Hg7Al (Fm-3m) by r2SCAN+SOC => computed band gap 0.00 eV
TaMnSe5 (P2_1/m, monoclinic), ε_[010] = +1.5%, uniaxial by HSE06 (remark: not the ground state) => computed band gap 0.00 eV